We ran DFT (PBEsol) on a (110)-oriented surface of half-Heusler ErNiSb (F4̄3m, #216) (film thickness 8.8 Å) and found that its net moment is 0.93 μB/atom.
We ran DFT (r2SCAN) on a (100)-oriented surface of Gd₂BiO₂ (I4/mmm, #139) (film thickness 5.8 Å) and found that its net moment is 2.85 μB/atom.